- ZrTaCN [R3m]: DFT-r2SCAN volume 11.7 Å³ per atom
- LuB6O9(OH)3 [R3c]: DFT-r2SCAN volume 9.4 Å³ per atom
- Hf4CuAg [P4/mmm]: DFT-r2SCAN volume 19.5 Å³ per atom
- Mn2O(PO4) [Pnnm]: r²SCAN+U volume 13.1 Å³ per atom